Computed values

RPBE//r²SCAN+rVV10 run on (100) ScF3 at the fivefold site, reaction Sc(py)* + pyridine(g) → Sc(py)2* (py = pyridine) at a top Sc atom (originally bonded to 5 F), A = 1.62 nm² per surface cell (remark: not checked against measurements; a state may be metastable) finished: reaction energy ΔE for taking up the ligand = 0.98 eV